KLaSiS₄ in #11, (001) biaxial strain, ε = +2.4% by TPSS → calculated band gap 2.9 eV